Calculated properties

According to PBE+U, RbNiPO4 (space group Pna21) has a net magnetic moment μ of 0.3 μB per atom.
According to PBEsol, PdNiAg2 (space group Pmmm) (spins alternating (100) planes) has a net magnetic moment μ of 0.0 μB per atom.
At the PW91 level, CsMn2P2 (space group I4/mmm) (-0.8% biaxial strain in the (001) plane) shows a net magnetic moment μ of 0.7 μB per atom.
Experimentally, Co (Fm-3m) has a saturation moment per atom of 1.7 μB (close-packed cubic). At the r²SCAN level, Co (space group Fm-3m) shows a net magnetic moment μ of 1.8 μB per atom.
At the r²SCAN level, CuCrC2O6 (space group R-3) shows a net magnetic moment μ of 0.3 μB per atom.
At the PBEsol level, Sr3TiRuO7 (space group I4mm) (-4.5% biaxial (110) strain at constant perpendicular cell length) (remark: doubtful) shows a net magnetic moment μ of 0.0 μB per atom.
According to PBEsol, Bi2FeAlO6 (space group R3) (shear strain of +6.75% between the [1-100] and [0001] directions) has a net magnetic moment μ of 0.5 μB per atom.
At the PBEsol level, rocksalt VO shows a net magnetic moment μ of 0.0 μB per atom.
At the r²SCAN level, a 2D slab of CoI2 (lattice fixed to that of FeI2) shows a net magnetic moment μ of 1.0 μB per atom.
At the PBEsol level, Co3Ni3GeSi2 (space group Pm) (lattice fixed to that of Pd3Ni3GeSi2) shows a net magnetic moment μ of 0.3 μB per atom.
At the PBEsol level, Pb2RuSnO6 (space group I4/m) shows a net magnetic moment μ of 0.2 μB per atom.
At the PBE+U level, Co2FeAl3O8 (space group R-3m) shows a net magnetic moment μ of 0.0 μB per atom.
According to PBE, FePtNi6 (space group P4/mmm) (+1% uniaxial strain along [110]) has a net magnetic moment μ of 0.9 μB per atom.
At the PBE+D3(BJ) level, V2Sn2S7Se (space group P3m1) (-1% [11-20] uniaxial strain) shows a net magnetic moment μ of 0.2 μB per atom.
At the PBE level, WVS4 (space group R3m) shows a net magnetic moment μ of 0.1 μB per atom.
According to r²SCAN+rVV10, Ca2TiMnO6 (space group P4/mmm) (remark: not the ground state) has a net magnetic moment μ of 0.3 μB per atom.
At the TPSS level, Ru3Co (space group Immm) shows a net magnetic moment μ of 0.3 μB per atom.
According to LDA+U, SrTi2B2O7 (space group R32) has a net magnetic moment μ of 0.2 μB per atom.
According to PBEsol, Y4MnFe3Si4 (space group P-4m2) (lattice fixed to that of La4MnFe3Si4) has a net magnetic moment μ of 0.2 μB per atom.
At the PBE level, IrCo2NiGe2 (space group P-4m2) shows a net magnetic moment μ of 0.5 μB per atom.
At the PBEsol level, Fe2CoNi (space group P4/mmm) (+3% shear strain between [001] and [100]) shows a net magnetic moment μ of 1.9 μB per atom.
At the PBE level, FeGe2 (space group Fmmm) (-1% equibiaxial strain in (001)) shows a net magnetic moment μ of 0.0 μB per atom.
According to LDA (VWN), SnNiPF (space group P4/mmm) has a net magnetic moment μ of 0.2 μB per atom.
At the rVV10 level, VMoCl6 (space group P-31m) (+2% biaxial (10-10) strain at constant perpendicular cell length) shows a net magnetic moment μ of 0.5 μB per atom.